Mg3MnO4 (space group R-3m), temperature: 300 by Boltzmann equation in r2SCAN+U => mean width of the phonons, as a share of their frequency, at 300 K by the Boltzmann equation in r2SCAN+U 1.36 %, share of the lattice thermal conductivity that is tunnelling between modes at 300 K by the Boltzmann equation in r2SCAN+U 3.07 %
CrGeRuO6 (space group P42nm), temperature: 300 by Boltzmann equation in r2SCAN+U => mean width of the phonons, as a share of their frequency, at 300 K by the Boltzmann equation in r2SCAN+U 0.86 %, share of the lattice thermal conductivity that is tunnelling between modes at 300 K by the Boltzmann equation in r2SCAN+U 1.39 %
MgMnGe2O6 (space group R3), temperature: 300 by Boltzmann equation in r2SCAN+U => mean width of the phonons, as a share of their frequency, at 300 K by the Boltzmann equation in r2SCAN+U 1.53 %, share of the lattice thermal conductivity that is tunnelling between modes at 300 K by the Boltzmann equation in r2SCAN+U 2.88 %
CdMnIn4O8 (space group F-43m), temperature: 300, grain: 50 by Boltzmann equation in r2SCAN+U => mean width of the phonons, as a share of their frequency, at 300 K by the Boltzmann equation in r2SCAN+U 1.46 %, share of the lattice thermal conductivity that is tunnelling between modes at 300 K by the Boltzmann equation in r2SCAN+U 2.78 %
FeSbO4 (iron(III) antimonate) (space group Cmmm), temperature: 300 by Boltzmann equation in r2SCAN+U => mean width of the phonons, as a share of their frequency, at 300 K by the Boltzmann equation in r2SCAN+U 0.98 %, share of the lattice thermal conductivity that is tunnelling between modes at 300 K by the Boltzmann equation in r2SCAN+U 0.79 %
Mg4VO5 (space group I4/m), temperature: 300 by Boltzmann equation in r2SCAN+U => mean width of the phonons, as a share of their frequency, at 300 K by the Boltzmann equation in r2SCAN+U 0.67 %, share of the lattice thermal conductivity that is tunnelling between modes at 300 K by the Boltzmann equation in r2SCAN+U 1.66 %
WBO3 (space group R-3c), temperature: 300 by Boltzmann equation in r2SCAN+U => mean width of the phonons, as a share of their frequency, at 300 K by the Boltzmann equation in r2SCAN+U 0.60 %, share of the lattice thermal conductivity that is tunnelling between modes at 300 K by the Boltzmann equation in r2SCAN+U 1.00 %
NiAs2O6 (space group P-31m), temperature: 300 by Boltzmann equation in r2SCAN+U => mean width of the phonons, as a share of their frequency, at 300 K by the Boltzmann equation in r2SCAN+U 0.84 %, share of the lattice thermal conductivity that is tunnelling between modes at 300 K by the Boltzmann equation in r2SCAN+U 1.06 %
MoBO3 (space group R-3c), temperature: 300, grain: 20 by Boltzmann equation in r2SCAN+U => mean width of the phonons, as a share of their frequency, at 300 K by the Boltzmann equation in r2SCAN+U 0.58 %, share of the lattice thermal conductivity that is tunnelling between modes at 300 K by the Boltzmann equation in r2SCAN+U 0.81 %
NiHfO3 (space group R3c), temperature: 300 by Boltzmann equation in r2SCAN+U => mean width of the phonons, as a share of their frequency, at 300 K by the Boltzmann equation in r2SCAN+U 1.70 %, share of the lattice thermal conductivity that is tunnelling between modes at 300 K by the Boltzmann equation in r2SCAN+U 2.00 %
Fe4B6O13 (space group I-42m), temperature: 300 by Boltzmann equation in r2SCAN+U => mean width of the phonons, as a share of their frequency, at 300 K by the Boltzmann equation in r2SCAN+U 2.01 %, share of the lattice thermal conductivity that is tunnelling between modes at 300 K by the Boltzmann equation in r2SCAN+U 14.35 %
CuPdO2 (space group Pmna), temperature: 300 by Boltzmann equation in r2SCAN+U => mean width of the phonons, as a share of their frequency, at 300 K by the Boltzmann equation in r2SCAN+U 0.53 %, share of the lattice thermal conductivity that is tunnelling between modes at 300 K by the Boltzmann equation in r2SCAN+U 0.21 %
NiSi(BO3)2 (space group R-3), temperature: 300 by Boltzmann equation in r2SCAN+U => mean width of the phonons, as a share of their frequency, at 300 K by the Boltzmann equation in r2SCAN+U 0.75 %, share of the lattice thermal conductivity that is tunnelling between modes at 300 K by the Boltzmann equation in r2SCAN+U 1.28 %
MnPtRh2O6 (space group R3), temperature: 300 by Boltzmann equation in r2SCAN+U => mean width of the phonons, as a share of their frequency, at 300 K by the Boltzmann equation in r2SCAN+U 0.76 %, share of the lattice thermal conductivity that is tunnelling between modes at 300 K by the Boltzmann equation in r2SCAN+U 0.58 %
Ta2VO6 (space group P42/mnm), temperature: 300, grain: 50 by Boltzmann equation in r2SCAN+U => mean width of the phonons, as a share of their frequency, at 300 K by the Boltzmann equation in r2SCAN+U 2.03 %, share of the lattice thermal conductivity that is tunnelling between modes at 300 K by the Boltzmann equation in r2SCAN+U 5.44 %
CrWO4 (space group Cmmm), temperature: 300 by Boltzmann equation in r2SCAN+U => mean width of the phonons, as a share of their frequency, at 300 K by the Boltzmann equation in r2SCAN+U 0.90 %, share of the lattice thermal conductivity that is tunnelling between modes at 300 K by the Boltzmann equation in r2SCAN+U 0.00 %
Cs5NiO4 (space group Pbca), temperature: 300 by Boltzmann equation in r2SCAN+U => mean width of the phonons, as a share of their frequency, at 300 K by the Boltzmann equation in r2SCAN+U 18.94 %
NiTa2O6 (nickel tantalate) (space group P42/mnm), temperature: 300 by Boltzmann equation in r2SCAN+U => mean width of the phonons, as a share of their frequency, at 300 K by the Boltzmann equation in r2SCAN+U 3.30 %, share of the lattice thermal conductivity that is tunnelling between modes at 300 K by the Boltzmann equation in r2SCAN+U 9.00 %
scacchite (manganese dichloride), temperature: 300 by Boltzmann equation in r2SCAN+U+rVV10 => mean width of the phonons, as a share of their frequency, at 300 K by the Boltzmann equation in r2SCAN+U 3.10 %, share of the lattice thermal conductivity that is tunnelling between modes at 300 K by the Boltzmann equation in r2SCAN+U 3.00 %
Cu2PdO3 (space group Cccm), temperature: 300 by Boltzmann equation in r2SCAN+U => mean width of the phonons, as a share of their frequency, at 300 K by the Boltzmann equation in r2SCAN+U 0.59 %, share of the lattice thermal conductivity that is tunnelling between modes at 300 K by the Boltzmann equation in r2SCAN+U 0.83 %
CuBeO2 (space group P42/mmc), temperature: 300 by Boltzmann equation in r2SCAN+U => mean width of the phonons, as a share of their frequency, at 300 K by the Boltzmann equation in r2SCAN+U 0.45 %, share of the lattice thermal conductivity that is tunnelling between modes at 300 K by the Boltzmann equation in r2SCAN+U 0.44 %
MgNiO2 (space group R-3m), temperature: 300 by Boltzmann equation in r2SCAN+U => mean width of the phonons, as a share of their frequency, at 300 K by the Boltzmann equation in r2SCAN+U 1.03 %, share of the lattice thermal conductivity that is tunnelling between modes at 300 K by the Boltzmann equation in r2SCAN+U 2.16 %
Mg3VO4 (space group Cmmm), temperature: 300, grain: 20 by Boltzmann equation in r2SCAN+U => mean width of the phonons, as a share of their frequency, at 300 K by the Boltzmann equation in r2SCAN+U 0.67 %, share of the lattice thermal conductivity that is tunnelling between modes at 300 K by the Boltzmann equation in r2SCAN+U 1.39 %
NiCr2O7 (nickel(II) dichromate) (space group P21), temperature: 300 by Boltzmann equation in r2SCAN+U => mean width of the phonons, as a share of their frequency, at 300 K by the Boltzmann equation in r2SCAN+U 3.19 %, share of the lattice thermal conductivity that is tunnelling between modes at 300 K by the Boltzmann equation in r2SCAN+U 19.61 %
FeAl3O6 (space group R3), temperature: 300, grain: 20 by Boltzmann equation in r2SCAN+U => mean width of the phonons, as a share of their frequency, at 300 K by the Boltzmann equation in r2SCAN+U 1.02 %, share of the lattice thermal conductivity that is tunnelling between modes at 300 K by the Boltzmann equation in r2SCAN+U 2.43 %
NiMnO2 (space group R-3m), temperature: 300 by Boltzmann equation in r2SCAN+U => mean width of the phonons, as a share of their frequency, at 300 K by the Boltzmann equation in r2SCAN+U 2.36 %, share of the lattice thermal conductivity that is tunnelling between modes at 300 K by the Boltzmann equation in r2SCAN+U 1.63 %
Ag2NiMnO4 (space group P2/m), temperature: 300 by Boltzmann equation in r2SCAN+U => mean width of the phonons, as a share of their frequency, at 300 K by the Boltzmann equation in r2SCAN+U 0.85 %, share of the lattice thermal conductivity that is tunnelling between modes at 300 K by the Boltzmann equation in r2SCAN+U 0.80 %
Ba2VWO6 (space group Fm-3m), temperature: 300 by Boltzmann equation in r2SCAN+U => mean width of the phonons, as a share of their frequency, at 300 K by the Boltzmann equation in r2SCAN+U 1.30 %, share of the lattice thermal conductivity that is tunnelling between modes at 300 K by the Boltzmann equation in r2SCAN+U 2.00 %
ZnCrTeO6 (space group P42nm), temperature: 300 by Boltzmann equation in r2SCAN+U => mean width of the phonons, as a share of their frequency, at 300 K by the Boltzmann equation in r2SCAN+U 1.92 %, share of the lattice thermal conductivity that is tunnelling between modes at 300 K by the Boltzmann equation in r2SCAN+U 6.64 %
TiTaO4 (space group P-421m), temperature: 300 by Boltzmann equation in r2SCAN+U => mean width of the phonons, as a share of their frequency, at 300 K by the Boltzmann equation in r2SCAN+U 1.85 %, share of the lattice thermal conductivity that is tunnelling between modes at 300 K by the Boltzmann equation in r2SCAN+U 4.06 %
Ni2Pd3O8 (space group R-3m), temperature: 300 by Boltzmann equation in r2SCAN+U => mean width of the phonons, as a share of their frequency, at 300 K by the Boltzmann equation in r2SCAN+U 1.66 %, share of the lattice thermal conductivity that is tunnelling between modes at 300 K by the Boltzmann equation in r2SCAN+U 2.47 %
MgMnAl2O6 (space group R3), temperature: 300 by Boltzmann equation in r2SCAN+U => mean width of the phonons, as a share of their frequency, at 300 K by the Boltzmann equation in r2SCAN+U 0.78 %, share of the lattice thermal conductivity that is tunnelling between modes at 300 K by the Boltzmann equation in r2SCAN+U 1.54 %